Calculated properties

Within RPBE//rev-vdW-DF2, adsorbed cyclo[C(CH2CH3)(SiH3)CHCHCHCH] on the Si-terminated CoSi2(111) surface (remark: the same calculation in rev-vdW-DF2 missed its lab check) is found to have an adsorption energy (negative if bound) of 0.38 eV and a formation energy (against CH4(g), SiH4(g) and H2(g)) of 8.71 eV.